NiRuAl2 (space group P4/mmm) by DFT-r2SCAN -> bare intraband plasma frequency ħω_p 4.83 eV, ħω of the lowest plasmon 20.93 eV, −Re(ε)/Im(ε) at a wavelength of 633 nm 0.02, absorptance averaged over the solar spectrum in the opaque limit 46 %, visible light transmittance of a 10 nm film 26 %, bandwidth of hyperbolic dispersion 0.00 eV
Sr2MgCu4Sn3 (space group P-4m2, no. 115) by DFT-r2SCAN -> ρλ figure of merit along the worst transport axis 19.3 ×10⁻¹⁶ Ω m²
C7H4BClF3KO (space group P2_1/c, no. 14) by r2SCAN+rVV10 -> single-crystal elastic constant C46 1.3 GPa
Sc3Ti4 (space group P6_3/m, no. 176) by DFT-r2SCAN -> mean Bader atomic volume of scandium 16.0 Å3, mean Bader atomic volume of titanium 23.4 Å3
Sc2SnGe (space group P2_1/m, no. 11) by DFT-r2SCAN -> principal EFG component V_zz at the Sn site -15.5 ×10²¹ V/m², tin electric field gradient (EFG) asymmetry parameter 0.29, principal EFG component V_zz at the Ge site 7.71 ×10²¹ V/m², germanium electric field gradient (EFG) asymmetry parameter 0.81, absolute value of the nuclear quadrupole coupling constant of germanium 36.5 MHz, highest nuclear quadrupole resonance frequency of germanium 5.75 MHz
La2Mg2Ni15 (space group R-3m) by DFT-r2SCAN -> ρλ figure of merit along the worst transport axis 18.7 ×10⁻¹⁶ Ω m², transport spin polarisation 53 %
Mg6PtIn (space group R-3m, no. 166) by DFT-r2SCAN -> DOS at the Fermi level (SOC included) 0.28 per eV per atom
VPd5Au2 (space group I4/mmm, no. 139) by DFT-r2SCAN -> principal EFG component V_zz at the V site 1.73 ×10²¹ V/m², vanadium electric field gradient (EFG) asymmetry parameter 0.11, absolute value of the nuclear quadrupole coupling constant of vanadium 2.18 MHz, highest nuclear quadrupole resonance frequency of vanadium 0.466 MHz
YCoBN (space group P4/nmm) by DFT-r2SCAN (remark: metallic, and in good metals electrons carry most of the heat) -> electron thermal conductivity k_e at 300 K (WF law) 43 W/mK, K/G 1.74, longitudinal sound velocity 7.56 km s⁻¹, sound velocity v_T (shear mode) 4.31 km s⁻¹, Debye velocity 4.80 km s⁻¹, Θ_D 638 K, minimum lattice thermal conductivity 1.8 W/mK
TiNiRhCu (space group Pmmm, no. 47) by DFT-r2SCAN -> mean Bader atomic volume of titanium 9.0 Å3, mean Bader atomic volume of nickel 12.7 Å3, mean Bader atomic volume of rhodium 16.8 Å3, mean Bader atomic volume of copper 11.9 Å3
BaBiAlS4 (space group P21/m) by r2SCAN+rVV10 (remark: elastically unstable) -> single-crystal elastic constant C46 -8.7 GPa
Sr2PdAuGa4 (space group Amm2, no. 38) by DFT-r2SCAN -> principal EFG component V_zz at the Pd site 4.48 ×10²¹ V/m², palladium electric field gradient (EFG) asymmetry parameter 0.63, absolute value of the nuclear quadrupole coupling constant of palladium 71.5 MHz, highest nuclear quadrupole resonance frequency of palladium 20.1 MHz
Y3MnC3 (space group Cmcm, no. 63) by DFT-r2SCAN -> V/N 16.0 Å3/atom
MnGe2 (space group I4/mcm, no. 140) by DFT-r2SCAN -> absolute value of the nuclear quadrupole coupling constant of germanium 58.0 MHz, highest nuclear quadrupole resonance frequency of germanium 9.66 MHz
K2Na2LiReO6 (space group C2/m, no. 12) by DFT-r2SCAN -> V/N 13.2 Å3/atom
magnesium selenide (space group R3m, no. 160) by r2SCAN with spin–orbit coupling -> r2SCAN-calculated gap including spin-orbit effects 3.28 eV; vs measured: MgSe (zincblende, F-43m): band gap 4.0 eV
Ca2SnGeTe4 (space group P2/m, no. 10) by r2SCAN+rVV10 -> VB1–VB2 splitting 0.89 eV
Na3Rh3PuS8 (space group R-3m) by r2SCAN shifted to the HSE06 gap -> static refractive index n(0) 2.85, ε_inf 8.14, index of refraction n for 589 nm light 3.33, birefringence Δn at long wavelengths 0.437, optical anisotropy Δn (589 nm) 0.681, direct absorption edge (α = 1 μm⁻¹) 2.14 eV
Sc3CoRu2 (space group P4/mmm) by DFT-r2SCAN -> ΔH_f -0.48 eV/atom
C6H8CdI2N4 (space group C2/c, no. 15) by r2SCAN+rVV10 -> Bader partial charge averaged over Cd sites 1.07 e, Bader partial charge averaged over C sites 0.29 e, Bader partial charge averaged over N sites -0.82 e, Bader partial charge averaged over H sites 0.20 e, Bader partial charge averaged over I sites -0.57 e
BaTlInAs2 (space group C2/m, no. 12) by r2SCAN+rVV10 -> effective mass of electrons 0.54 mₑ
Y2FeIn (space group P4/mmm, no. 123) by DFT-r2SCAN -> volume magnetization μ_0M 0.24 T, spin polarization at the Fermi level -38 %
FePd5Pt6 (space group Cmmm) by DFT-r2SCAN -> principal EFG component V_zz at the Fe site -0.83 ×10²¹ V/m², iron electric field gradient (EFG) asymmetry parameter 0.70
TlHgNpBr6 (space group P312, no. 149) by r2SCAN+rVV10 -> effective mass of electrons in the (001) plane 1.1 mₑ, m_e* along c 0.91 mₑ
BaCaAmSbO6 (space group C2/c) by DFT-r2SCAN -> principal EFG component V_zz at the Ba site -8.29 ×10²¹ V/m², barium electric field gradient (EFG) asymmetry parameter 0.83, absolute value of the nuclear quadrupole coupling constant of barium 47.3 MHz, highest nuclear quadrupole resonance frequency of barium 26.2 MHz, principal EFG component V_zz at the Ca site -4.49 ×10²¹ V/m², calcium electric field gradient (EFG) asymmetry parameter 0.32
Co2ZnGa (space group P4/mmm) by DFT-r2SCAN (remark: With all its spins parallel, the crystal lies 30 meV per spin above this order in r2SCAN, which is far less than in the model. So its spins don't follow the model, and none of these values can be relied on) -> Curie–Weiss temperature -804 K
Ta2Se9 (space group C2/c, no. 15) by r2SCAN+rVV10 -> electron density-of-states effective mass 1.9 mₑ, 300 K effective density of conduction-band states N_C 6.4e+19 cm⁻³, ΔE to next CB 0.00 eV, hole effective mass m_h* 2.7 mₑ, density-of-states mass m_d* for holes 3.5 mₑ, effective valence band density of states (300 K) 1.7e+20 cm⁻³
TlMnVBr6 (space group C2) by r2SCAN+U+rVV10 -> mean energy of the filled vanadium 3d states measured from the valence band edge -2.08 eV, electron occupation of the 4p subshell per bromine atom 5.5, mean energy of the filled bromine 4p states measured from the valence band edge -2.42 eV
LaFeSi2 (space group P2_1/m, no. 11) by DFT-r2SCAN -> Fe–Si nearest-neighbor distance 2.35 angstrom, La–Si nearest-neighbor distance 3.06 angstrom
La3AsTe2 (space group Immm, no. 71) by r2SCAN+rVV10 -> lanthanum 5d density of states at the Fermi energy per eV per lanthanum atom 0.72, lanthanum 4f density of states at the Fermi energy per eV per lanthanum atom 0.14, arsenic 4s density of states at the Fermi energy per eV per arsenic atom 0.002, arsenic 4p density of states at the Fermi energy per eV per arsenic atom 0.064, tellurium 5s density of states at the Fermi energy per eV per tellurium atom 0.003, tellurium 5p density of states at the Fermi energy per eV per tellurium atom 0.062
Y6C2S (space group C2/m, no. 12) by DFT-r2SCAN -> Bader partial charge averaged over Y sites 1.20 e, Bader partial charge averaged over C sites -2.45 e, Bader partial charge averaged over S sites -1.79 e
Cs2NaYSb2 (space group Ibam, no. 72) by r2SCAN+rVV10 -> ΔH_f -0.89 eV/atom